First-principles data

With GGA-PBEsol, we obtain for AuNi2CuN (P4/mmm) a bulk elastic modulus of 221 GPa.
With PET-MAD-S 1.6 (machine-learned potential), we obtain for AlInPSb (P222_1) a formation energy per atom of -0.3 eV atom⁻¹.